Calculated properties

r²SCAN run on tetragonal Ba2PdSi2O7 in P-42_1m, tetragonal finished: ΔEf = -2.68 eV atom⁻¹
r2SCAN+U run on MnFeIn2O6 in P-6m2 finished: ΔEf = -1.89 eV atom⁻¹
HSE06 run on rhombohedral Hf3GeO7 in R3m, rhombohedral finished: ΔEf = -3.05 eV atom⁻¹
r2SCAN+rVV10 run on tetragonal AgAuF6 in P4_2/mcm, tetragonal finished: ΔEf = -1.21 eV atom⁻¹
r2SCAN+rVV10 run on trigonal SnSi2Br4 in P-3m1, trigonal finished: ΔEf = -0.59 eV atom⁻¹
r2SCAN+rVV10 run on triclinic NaNi2GeO6 in P1, triclinic finished: ΔEf = -1.46 eV atom⁻¹
HSEsol run on tetragonal AgZn2AlTe4 in I-4, tetragonal finished: ΔEf = -0.51 eV atom⁻¹
r²SCAN run on hexagonal K3YIr2O9 in P6_3/mmc, hexagonal finished: ΔEf = -1.69 eV atom⁻¹
r²SCAN run on damiaoite (PtIn2), no spin finished: ΔEf = -0.61 eV atom⁻¹
r²SCAN run on tetragonal Rb2NaMnF6 in I4/mmm, tetragonal finished: ΔEf = -3.04 eV atom⁻¹
r2SCAN+U run on monoclinic Li2Fe3RuO8 in C2/m, monoclinic finished: ΔEf = -1.70 eV atom⁻¹
r2SCAN+U run on Na2MnRuO4 in C2/m finished: ΔEf = -1.72 eV atom⁻¹
r²SCAN run on NaTl2YF6 in Fm-3m finished: ΔEf = -3.12 eV atom⁻¹
r2SCAN+U run on beta-tellurium(VI) oxide finished: ΔEf = -1.04 eV atom⁻¹; vs experimental value: formation enthalpy -352 kJ/mol
HSE06 run on LiLuF4 in I41/a finished: ΔEf = -3.88 eV atom⁻¹
PBE run on hexagonal Ta7Ir6B7 in P-6, hexagonal finished: ΔEf = -0.66 eV atom⁻¹
r²SCAN run on SrAlSbTe4 in P21/m finished: ΔEf = -0.76 eV atom⁻¹
r²SCAN run on tetragonal SrCa2MgSn2 in I-42d, tetragonal finished: ΔEf = -0.58 eV atom⁻¹
r2SCAN+rVV10 run on triclinic HgSc2Se4 in P-1, triclinic finished: ΔEf = -1.44 eV atom⁻¹
PBE run on hexagonal Gd2Pt17 in P-6m2, hexagonal finished: ΔEf = -0.40 eV atom⁻¹
BEEF-vdW run on tetragonal Li3AgMn2S4 in I-4, tetragonal finished: ΔEf = -0.89 eV atom⁻¹
r2SCAN+D4 run on trigonal RhTi2Te4 in P-3m1, trigonal finished: ΔEf = -0.68 eV atom⁻¹
r2SCAN+D4 run on trigonal Li2Mo3Te7I6 in P3, trigonal finished: ΔEf = -0.44 eV atom⁻¹
r²SCAN run on Mn8Fe3Ni5 in Pm-3m finished: ΔEf = -0.10 eV atom⁻¹
r2SCAN+U run on monoclinic Rb2CoO3 in C2/m, monoclinic finished: ΔEf = -1.36 eV atom⁻¹
r2SCAN+rVV10 run on Fe3Te in P4/nmm finished: ΔEf = 0.08 eV atom⁻¹
r2SCAN+rVV10 run on hexagonal LiCa2AuP2 in P-6m2, hexagonal finished: ΔEf = -1.08 eV atom⁻¹
r²SCAN run on PdPtZn2Sb2 in P-4m2 finished: ΔEf = -0.32 eV atom⁻¹
HSE06+D3 run on LiBiS2 in I41/amd finished: ΔEf = -0.85 eV atom⁻¹
r2SCAN+U run on triclinic MnV(PO4)2F2 in P-1, triclinic finished: ΔEf = -2.44 eV atom⁻¹
r²SCAN run on hexagonal LuMg3N3 in P6_3/mmc, hexagonal finished: ΔEf = -1.19 eV atom⁻¹
r²SCAN run on cubic Sr2AlOsO6 in Fm-3m, cubic finished: ΔEf = -2.63 eV atom⁻¹